hexagonal MoRu (P-6m2, #187), (0001) plane strained biaxially by +1.2%
functional: PBEsol
density of states within about 0.2 eV of the Fermi level: 0.968 states/eV per atom
mean Fermi velocity: 4.770 10⁵ m/s
energy relative to the unstrained cell: 7.947 meV/atom
mean in-plane stress, positive in tension: 6.692 GPa

hexagonal La3ScGe3 (P-6m2, #187)
functional: LDA
volume: 26.9 Å³/atom

merenskyite (palladium ditelluride)
functional: RPBE
density of states within about 0.2 eV of the Fermi level: 0.500 states/eV per atom

rhombohedral In5Cl9 (R-3c, #167), pressure: 6 GPa
functional: PBEsol
lattice constant a: 11.62 Å
lattice constant c: 15.97 Å
density: 4.762 g/cm³
mean distance to the nearest neighbour: 2.588 Å